r2SCAN predicts that I trapped at a vacancy in Pd (Fm-3m) (I next to 12 Pd) (remark: run without spin, though r2SCAN would give the crystal moments) has a ħω_min of the three I normal modes (frozen host) of 11 meV, a ħω_2 of I in the frozen host (ω1 ≤ ω2 ≤ ω3) of 11 meV and a highest I vibrational frequency ħω in the rigid-lattice approximation of 11 meV.